Computed values

Sn5Se6 (C2/m) | r²SCAN+rVV10 | avg. Bader vol. (Sn) 21.8 Å3 | avg. Bader vol. (Se) 31.4 Å3